DFT results

Formula	Symmetry	Method	E_f [eV/atom]
Pd(NH3)4Cl2·4NH3	P21/c	r2SCAN+rVV10	-0.47